Computed values

InGaAl2N4 (P-42m), +6.75% shear strain between [110] and [001] by DFT-PBEsol => average distance from each atom to its closest neighbor 1.930 angstrom, shortest Al–neighbor distance in the first coordination shell 1.893 angstrom, distance from Al to its farthest first-shell neighbor 1.937 angstrom
FePtNi6 (Cmcm), -0.75% biaxial strain in the (010) plane by PET-OMat-S (machine-learned potential) => energy relative to the unstrained structure 1.485 meV atom⁻¹, direction-averaged in-plane stress σip (positive for tension) -2.740 GPa
HfTiCo3GeSi3 (Pm) by DFT-PBE => cell volume per atom 13.6 Å3/atom
CsRbZrF6 (P-3m1), +0.75% uniaxial strain along [1-100] by DFT (r2SCAN) => calculated lowest direct bandgap 7.574 eV
CSi7 (Pm), -4.5% uniaxial strain along [100], other dimensions held by MACE-MPA-0 (machine-learned potential) => energy relative to the unstrained structure 20.01 meV atom⁻¹, uniaxial normal stress (compression negative) -8.244 GPa
MoSnTe4 (P2/m) by optB88-vdW (remark: without LO-TO splitting) => highest optical phonon frequency at Γ 184 cm^-1
Sr2HfSnO6 (I4/m), +2% uniaxial strain along [110] by HSE06@PBE => calculated lowest direct bandgap 6.216 eV
TiSiO4 (titanium orthosilicate) (C2), +2% biaxial strain in the (010) plane, other dimensions held by DFT-PBEsol (remark: doubtful) => hole effective mass (harmonic mean over directions) 1.965 mₑ